DFT results

tetragonal ordered K2Se0.5S0.5 (space group #123) was studied in PET-OMAD-S (machine-learned potential), where its bulk modulus equals 18 GPa.

Within MACE-MPA-0 (machine-learned potential), tetragonal VPdSi (space group #129) (remark: doubtful: the cell is unstable against strain in DFT) is found to have a bulk modulus of 160 GPa.

Nb2CAs MAX phase (space group #194) was studied in r2SCAN, where its volume equals 14 Å^3/atom.

cubic Sn3PbSe4 (space group #221) was studied in PBEsol, where its vt (polycrystal) equals 2.110 km/s and its Debye temperature ΘD from the average sound velocity equals 233.7 K.